Simulation summary

Compound & System & Functional & Remark & Nearest-neighbour distance from the molecule's H to inhibitor S [Å] & Precursor Hf height above the top non-hydrogen atom of the undisturbed layer [Å] & Bader charge of the adsorbate [e] \\
\hline
bare W(110) & (cyclopentadienyl)tris(dimethylamido)hafnium adsorbed on a full inhibitor layer of methanethiol (bound by MeSH → CH3S* + ½ H2; 8.1 per nm²), less one molecule per cell,, 1.48 nm² cell & r2SCAN+rVV10 & the reference layer relaxed to a lower form & 2.82 & 4.1 & -0.01 \\